Computed values

With PET-OMAD-S (machine-learned potential), we obtain for CaAu4Ag2 in I4/mmm (remark: without LO-TO splitting) a highest optical phonon frequency at Γ of 224 1/cm.